Simulation summary

Formula	Symmetry	Case	Theory	Result
Cu4Zn5	I4/mmm	(110) surface, 11.2 Å film	r2SCAN	specific surface energy 1.29 J/m²
Ti2Al(10-10) surface	P-62m, no. 189	17.3 Å film	r²SCAN+D3(BJ)-ATM	work function φ 3.40 eV